Computed values

r²SCAN gives the trigonal Ta₆CN (11-22) surface (P-31c, No. 163) a surface energy of 2.62 J/m2.
r²SCAN gives the orthorhombic SrGe₂O₅ (111) surface (Pbam, No. 55) a surface energy of 0.96 J/m2.
r²SCAN predicts that the (110) surface of Fe5C2 (C2/c) has a surface energy of 2.22 J/m2.
r2SCAN+rVV10 predicts that the tetragonal La₄SnBi₂ (310) surface (I-42d, No. 122) has a surface energy of 0.96 J/m2.
r2SCAN+rVV10 predicts that the kesterite Cu₂BeSnS₄ (110) surface has a surface energy of 1.05 J/m2.
r²SCAN predicts that the (20-21) surface of Sc2MgO (P63/mmc) has a surface energy of 1.15 J/m2.
r²SCAN predicts that the cinnabar-type mercury selenide (10-10) surface (P3₂21, No. 154) has a surface energy of 0.15 J/m2.
r²SCAN predicts that the (112) surface of NiCu3 (Cmmm) has a surface energy of 1.81 J/m2.